Simulation summary

r2SCAN+rVV10 predicts that acetylacetone (enol) adsorbed on fluorinated bixbyite In2O3(111), with 10.1 F per nm² (non-dissociative adsorption, θ = 0.56 nm⁻²) (remark: one of several forms of this termination) has a deformation energy of the surface of 0.66 eV, an E(adsorbate in adsorbed geometry) − E(relaxed free adsorbate) of 0.14 eV, an adsorbate-slab interaction energy, excluding deformation energies of -2.31 eV and an Ec^nl contribution to E_ads of -0.44 eV.
r2SCAN+rVV10 gives acetic acid adsorbed on Cu(100), with half a layer of Cl in fourfold hollows (c(2×2)) (non-dissociative adsorption, θ = 0.99 nm⁻²) a deformation energy of the surface of 0.00 eV, an E(adsorbate in adsorbed geometry) − E(relaxed free adsorbate) of 0.00 eV, an adsorbate-slab interaction energy, excluding deformation energies of -0.31 eV and an Ec^nl contribution to E_ads of -0.20 eV.
r2SCAN+rVV10 gives acetic acid adsorbed on Si(111), with one OH on each top Si atom (non-dissociative adsorption, θ = 0.87 nm⁻²) (remark: an idealized termination) a deformation energy of the surface of 0.29 eV, an E(adsorbate in adsorbed geometry) − E(relaxed free adsorbate) of 0.06 eV, an adsorbate-slab interaction energy, excluding deformation energies of -1.19 eV and an Ec^nl contribution to E_ads of -0.22 eV.
r2SCAN+rVV10 gives MeOH adsorbed on GaN(0001), with H on three in four of the top Ga atoms (coverage 0.95 per nm², intact) (remark: the slab has an unscreened polarization field) a deformation energy of the surface of 0.21 eV, an E(adsorbate in adsorbed geometry) − E(relaxed free adsorbate) of 0.05 eV, an adsorbate-slab interaction energy, excluding deformation energies of -1.79 eV, an Ec^nl contribution to E_ads of -0.22 eV, a ΔE_ZPE on adsorption of 0.07 eV and a top harmonic vibrational wavenumber of the adsorbate of 3445 cm^-1.
r2SCAN+rVV10 predicts that aniline adsorbed on bare rutile GeO2(110) (non-dissociative adsorption, θ = 0.93 nm⁻²) has a deformation energy of the surface of 0.56 eV, an E(adsorbate in adsorbed geometry) − E(relaxed free adsorbate) of 0.10 eV, an adsorbate-slab interaction energy, excluding deformation energies of -2.88 eV and an Ec^nl contribution to E_ads of -0.54 eV.
r2SCAN+rVV10 predicts that ClF3 adsorbed on hydroxylated monoclinic HfO2(001), with 7.6 bridging OH per nm² (coverage 0.95 per nm², intact) (remark: partly dissociated, with a bond stretched by over 18%; at best metastable, as a reacted form is lower in r2SCAN+rVV10) has a deformation energy of the surface of 0.88 eV, an E(adsorbate in adsorbed geometry) − E(relaxed free adsorbate) of 1.04 eV, an adsorbate-slab interaction energy, excluding deformation energies of -3.15 eV, an Ec^nl contribution to E_ads of -0.23 eV, a ΔE_ZPE on adsorption of 0.03 eV and a top harmonic vibrational wavenumber of the adsorbate of 664 cm^-1.
r2SCAN+rVV10 gives Hf(NEtMe)4 adsorbed on a free monolayer of WS2 (coverage 0.72 per nm², intact) a deformation energy of the surface of 0.00 eV, an E(adsorbate in adsorbed geometry) − E(relaxed free adsorbate) of 0.30 eV, an adsorbate-slab interaction energy, excluding deformation energies of -1.10 eV and an Ec^nl contribution to E_ads of -0.86 eV.
r2SCAN+rVV10 predicts that OH adsorbed on AlN(10-10), with one OH on each top Al and one H on each top N (coverage 1.08 per nm², intact) (remark: the surface is metastable, as it has a lower form; at best metastable, as a reacted form is lower in r2SCAN+rVV10; a bond of the surface opens) has a deformation energy of the surface of 4.14 eV, an E(adsorbate in adsorbed geometry) − E(relaxed free adsorbate) of 0.01 eV, an adsorbate-slab interaction energy, excluding deformation energies of -4.83 eV, an Ec^nl contribution to E_ads of -0.12 eV, a ΔE_ZPE on adsorption of 0.15 eV and a top harmonic vibrational wavenumber of the adsorbate of 3875 cm^-1.
r2SCAN+rVV10 gives SiMe3(NMe2) adsorbed on bare α-Al2O3(1-102) (non-dissociative adsorption, θ = 0.82 nm⁻²) a deformation energy of the surface of 0.40 eV, an E(adsorbate in adsorbed geometry) − E(relaxed free adsorbate) of 0.49 eV, an adsorbate-slab interaction energy, excluding deformation energies of -2.67 eV and an Ec^nl contribution to E_ads of -0.61 eV.
r2SCAN+rVV10 gives SiH(NMe2)3 adsorbed on α-cristobalite SiO2(101) with 4.9 F per nm² (non-dissociative adsorption, θ = 0.61 nm⁻²) a deformation energy of the surface of 0.01 eV, an E(adsorbate in adsorbed geometry) − E(relaxed free adsorbate) of 0.01 eV, an adsorbate-slab interaction energy, excluding deformation energies of -0.64 eV and an Ec^nl contribution to E_ads of -0.44 eV.
r2SCAN+rVV10 predicts that W(CO)6 on pristine rutile-type SnO2(110) (non-dissociative adsorption, θ = 0.78 nm⁻²) has a deformation energy of the surface of 0.08 eV, an E(adsorbate in adsorbed geometry) − E(relaxed free adsorbate) of 0.17 eV, an adsorbate-slab interaction energy, excluding deformation energies of -1.41 eV and an Ec^nl contribution to E_ads of -0.51 eV.
r2SCAN+rVV10 gives pyridine adsorbed on bare InAs(110) (coverage 0.64 per nm², intact) a deformation energy of the surface of 0.09 eV, an E(adsorbate in adsorbed geometry) − E(relaxed free adsorbate) of 0.02 eV, an adsorbate-slab interaction energy, excluding deformation energies of -1.36 eV and an Ec^nl contribution to E_ads of -0.30 eV.